Calculated properties

| Compound | Space group | System | Method | Result |
|---|---|---|---|---|
| cobalt nickel aluminum silicide CoNiAlSi2 | P2/c, No. 13 | 2 + 2 superlattice | SevenNet-l3i5 (machine-learned potential) | shear modulus (Hill average) 39.60 GPa; Young's modulus (Hill average) 108.3 GPa; Poisson's ratio (Hill average) 0.368; longitudinal speed of sound in a polycrystal 5.994 km/s; transverse speed of sound in a polycrystal 2.743 km/s; elastic Debye temperature 394.8 K |
| Pd-Pt-Ni compound PdPtNi6 | P-3m1, No. 164 | 2 + 2 superlattice | EAM (force field) | volume 11.7 Å³/atom |
| cerium gold germanide CeAuGe | P6_3mc, No. 186 | - | MACE-MPA-0 (machine-learned potential) | formation energy -0.74 eV/atom |
| Mn-Co-Pt-Ga compound MnCoPtGa | F-43m, No. 216 | - | GGA-PBEsol | net magnetic moment 1.25 μB/atom |